First-principles data

At the DFT-r2SCAN level, a Ga atom (neighbours O at 1.80, 1.81 and 1.85 Å; nearest metal In at 3.01 Å; 1.34 Å from the defect) at an O vacancy (charge +1; the missing O was bonded to 2 In and 1 Ga; nearest metals Ga at 1.3 Å, In at 1.9 Å, In at 2.7 Å, Ga at 3.3 Å and Zn at 3.6 Å) in low-density amorphous InGaZnO4 (5.53 g/cm³) (remark: not checked against measurements; a learned potential made the glass; this method's Ga and In couplings were 30 to 70% too small in two measured radicals; the isotropic part lacks core polarization; this form is never the stable one in HSE06) shows a ⁶⁹Ga isotropic hyperfine coupling constant of 838 MHz, a smallest-magnitude principal component of the ⁶⁹Ga HFC tensor of 785 MHz, a gallium-69 principal hyperfine parameter A of intermediate magnitude of 789 MHz and a ⁶⁹Ga HFC tensor principal value of greatest magnitude of 941 MHz. At the DFT-r2SCAN level, a Ga atom (neighbours O at 1.82, 1.83, 1.83 and 1.85 Å; nearest metal Zn at 3.03 Å; 4.66 Å from the defect) at an O vacancy holding one H (charge 0; as H on metal; the missing O was bonded to 3 Ga; nearest metals Ga at 1.7 Å, Ga at 1.7 Å, Ga at 2.0 Å, Ga at 3.3 Å and Zn at 3.4 Å) in amorphous Ga-Zn oxide (Ga:Zn = 2:1) (remark: not checked against measurements; a learned potential made the glass; this method's Ga and In couplings were 30 to 70% too small in two measured radicals; the isotropic part lacks core polarization; this form is never the stable one in HSE06) shows a ⁶⁹Ga isotropic hyperfine coupling constant of 44.5 MHz, a smallest-magnitude principal component of the ⁶⁹Ga HFC tensor of 42.5 MHz, a gallium-69 principal hyperfine parameter A of intermediate magnitude of 42.9 MHz and a ⁶⁹Ga HFC tensor principal value of greatest magnitude of 48.0 MHz.